formula	space group	method	result
Fe2GdBaO5	Pmma	r²SCAN+U	energy separation to the next valence band of the same spin 0.00 eV
NiGdKO3	Cmcm	r²SCAN+U	energy separation to the next valence band of the same spin 0.05 eV
Nb2Fe2O7	C2/m	r²SCAN+U	energy separation to the next valence band of the same spin 0.06 eV
PuTlNa2Br6	R3	r²SCAN+rVV10	energy separation to the next valence band of the same spin 0.17 eV; energy offset to the valence-band maximum of the other spin channel 1.09 eV
Co3OF5	P2_1	r²SCAN+U	energy separation to the next valence band of the same spin 0.01 eV
(H3O)2UF6	C2/m	r²SCAN+rVV10	energy separation to the next valence band of the same spin 0.14 eV
Sr4MnTi3O12	Im-3m	r²SCAN+U	energy separation to the next valence band of the same spin 0.00 eV
Tl3V2Cl7	Cmmm	r²SCAN+U+rVV10	energy separation to the next valence band of the same spin 0.00 eV